hollandite-type KIr4O8 in #87, -3% biaxial strain parallel to (001) / GGA-PBEsol / density of states within about 0.4 eV of the Fermi level 0.504 states/eV per atom
SrCd2CO in P3m1 / GGA-PBEsol / volume 17 Å³/atom